Calculated properties

Ca2BiSbO6 in C2/m (keeping the Ca2InSbO6 lattice) was studied in r²SCAN, where its lowest optical-branch frequency at the BZ center (negative for an imaginary mode) equals -73.11 cm⁻¹.